Calculations on La2CN2O2 (P-3m1) with PBEsol yield a static dielectric constant of 13.4.